Simulation summary

In experiments on Ga2S3 (γ, F-43m), the static permittivity is 7.5 (298 K, infrared reflectivity).
Q: What does r²SCAN give for tetragonal Ga2S3 (I41md)?
A: The static dielectric constant is 7.2.

Task: estimate the HISS result for Ni3Zn3Al (R-3m).
Answer: calculated E_gap 0.00 eV

Task: estimate the PET-OMAD-S (machine-learned potential) result for tetragonal ordered Cs1.5Rb0.5S (P-4m2).
Answer: elastic tensor component C44 0.97 GPa, ν_H 0.419, v_L (polycrystal) 2.331 km/s, isotropic aggregate V_S 0.868 km/s and θ_D^el 84.69 K

Q: What does HSE give for trigonal MoSiGe (P3212) (at a pressure of 9 GPa)?
A: The calculated E_gap is 0.48 eV.